Simulation summary

We ran DFT (PBEsol) on perovskite BaZrO₃ with 1 Ga substituting for Zr and 1 H interstitial per 8 formula units (minimum-energy configuration among those sampled, fully optimized, P1 symmetry, a ≤ b ≤ c in pseudocubic notation, monodomain, clamped-cell response at 0 K) (remark: not checked against measurements; its symmetry isn't settled) and found that its effective dielectric constant along the b axis over a ±1 MV/cm field range is 52.7, its P_ind along b (E = 1 MV/cm, stiffer sense) is 4.51 μC/cm2, its volumetric capacitive energy density at 1 MV cm⁻¹ along b, for the field sign giving the smaller induced polarization is 2.24 J/cm³, its induced polarization ΔP at E = 1 MV/cm in the more polarizable sense of b is 4.65 μC/cm2 and its volumetric capacitive energy density at 1 MV cm⁻¹ along b, for the field sign giving the larger induced polarization is 2.31 J/cm³.
We ran r2SCAN+rVV10 with PBEsol's Born charges and ε∞ on perovskite SrZrO₃ with 1 V_Zr + 2 V_O per 8 f.u. (minimum-energy configuration among those sampled, fully optimized, P1 symmetry, a ≤ b ≤ c in pseudocubic notation, monodomain, clamped-cell response at 0 K) (remark: not checked against measurements; the perovskite cell is partly reconstructed) and found that its effective dielectric constant along the c axis over a ±1 MV/cm field range is 23.3, its change in c-axis polarization on applying 1 MV/cm along c with the stiffer polarity is 1.96 μC/cm2, its energy-storage density W at E = 1 MV/cm (E ∥ c, stiffer polarity) is 0.98 J/cm³, its induced dipole moment per unit volume at 1 MV/cm along +c or −c, whichever is dielectrically softer is 1.98 μC/cm2 and its stored energy density W at E = 1 MV/cm (E ∥ c, softer sense) is 0.99 J/cm³.
We ran r2SCAN+rVV10 with PBEsol's Born charges and ε∞ on perovskite SrZrO₃ with 1 In and 1 Ta both substituting for Zr per 8 formula units (lowest-energy configuration located, stress-free, space-group symmetry P1̄, a_pc ≤ b_pc ≤ c_pc, clamped single domain at 0 K) (remark: not checked against measurements) and found that its ε_r along a between E = −1 and +1 MV/cm is 36.8, its polarization change ΔP along a under an applied field of 1 MV/cm is 3.17 μC/cm2 and its W_st (1 MV/cm, E ∥ a) is 1.57 J/cm³.
When rock-salt MgO with 1 Al for Mg and 1 N for O in 16 formula units (lowest arrangement found, stress-free, space group I4mm, pseudocubic axes a ≤ b ≤ c, single domain at 0 K and fixed strain) is calculated with DFT-LDA (remark: not checked against measurements; r2SCAN+rVV10 misses the rise in permittivity seen in real (Be,Mg)O films), the effective dielectric constant along the c axis over a ±1 MV/cm field range is 10.7, the induced polarization ΔP_c (E ∥ c, 1 MV/cm) is 0.86 μC/cm2 and the energy storage density at 1 MV/cm along c is 0.43 J/cm³.
We ran r2SCAN+rVV10 with PBEsol's Born charges and ε∞ on BaTiO₃ (perovskite, 8 f.u. cell, 4 Na in place of Ba, 4 Ta in place of Ti) (one SQS, relaxed to zero stress, SG Cc, axes pseudocubic with a ≤ b ≤ c, single-domain state at 0 K, constant-strain) (remark: this method missed its lab check; seems to include a switch that may be irreversible; the cell is polar, so this may be a frozen ferroelectric's response) and found that its ε_r along a between E = −1 and +1 MV/cm is 115, its a-axis polarisation induced by a field of 1 MV/cm in the less polarisable sense is 8.25 μC/cm2 and its a-axis stored energy density U at 1 MV/cm for the stiffer polarity is 3.74 J/cm³.